Simulation summary

r2SCAN+rVV10 run on monoclinic (P21/c) HfO2 with Sc on 6.25% of the cation sites and compensating vacancies on 1.56% of the O sites, clamped to the polar phase's (001) plane at +2% biaxial strain, in its own lowest orientation, one quasi-random Hf30Sc2O63 cell finished: average Bader charge of Sc = 2.11 e, average Bader charge of Hf = 2.72 e, average Bader charge of O = -1.36 e
r2SCAN+rVV10 run on O-deficient, Sc-doped monoclinic ZrO2 (P21/c), 6.25% of cation sites holding Sc and 1.56% of O sites empty for charge neutrality, polar-phase (001) in-plane lattice, ε∥ = +3%, this phase in its lowest-energy epitaxial orientation, single quasirandom Zr30Sc2O63 supercell finished: average Bader charge of Sc = 2.12 e, average Bader charge of Zr = 2.68 e, average Bader charge of O = -1.34 e